Re_i in amorphous Ru<sub>46</sub>W<sub>28</sub>N<sub>26</sub> (geometry-optimized from the largest cavities, site average) was studied in PBEsol on r²SCAN geometries (remark: the same calculation in r2SCAN missed its lab check; a learned potential made the glass; an estimate, as the glass settled further at some sites; single hops understate the barrier to diffusion), where its saddle-point solution energy of the lowest-barrier hop vs. bulk Re equals 2.35 eV.
Within RPBE on r²SCAN geometries, an extra Sn atom in amorphous Ni55W45 (relaxed from the largest voids, mean over sites) (remark: not checked against measurements; a learned potential made the glass; other atoms move most in some hops) is found to have a saddle-point solution energy of the lowest-barrier hop vs. bulk Sn of 2.54 eV.
Mg_i in amorphous Ti<sub>42</sub>C<sub>17</sub>N<sub>41</sub> (geometry-optimized from the largest cavities, site average) was studied in PBEsol on r²SCAN geometries (remark: the same calculation in r2SCAN missed its lab check; a learned potential made the glass; single hops understate the barrier to diffusion), where its saddle-point solution energy of the lowest-barrier hop vs. bulk Mg equals -0.12 eV.
B_i in amorphous Ru<sub>80</sub>P<sub>20</sub> (geometry-optimized from the largest cavities, site average) was studied in PBEsol on r²SCAN geometries (remark: not checked against measurements; a learned potential made the glass; some hops end in hardly any well), where its saddle-point solution energy of the lowest-barrier hop vs. bulk B equals 0.43 eV.